DFT results

* triclinic C18H14O2Se2 [#2], +3% equibiaxial strain in (001), other strain components zero: HSE06+D3 calculated bandgap energy 1.49 eV
* trigonal Ti2Sn2S5Se3 [#156]: PBE0-1/3 calculated Eg^dir 2.190 eV
* LaScP2 [R-3m], on the lattice of LaYP2: WC density of states N(E) averaged over approximately EF ± 0.2 eV 0.128 states/eV per atom
* Cs2CuAuCl2Br4 [I4/mmm]: DFT-r2SCAN atomic volume 31.6 A^3/atom
* orthorhombic ZrTaMo4 [#65]: DFT-r2SCAN atomic volume 16.9 A^3/atom
* hexagonal NbRh2 [#194]: SevenNet-l3i5 (machine-learned potential) wavenumber of the lowest-lying optical phonon at the Brillouin zone centre (negative if imaginary) -102.5 cm⁻¹
* orthorhombic BaSrCdLaTe4 [#74], Imma ordered phase, 100% dissimilar pairs: SG4 density of states N(E) averaged over approximately EF ± 0.4 eV 0.561 states/eV per atom
* orthorhombic LiMgIr4Sn4 [#25], under biaxial strain of +1.5% in the (001) plane: DFT-r2SCAN (remark: doubtful) strain-induced change in total energy 4.427 meV/atom